Compound; Case; Theory; Remark; E_seg relative to a substitutional site in bulk Cu (negative if bound) [eV]
Ni at the Σ27 (115)[1-10] symmetric tilt grain boundary in fcc Cu; substituting on the most open Cu site, one solute atom per 1.00 nm²; DFT (r2SCAN); this method missed its lab check; 0.11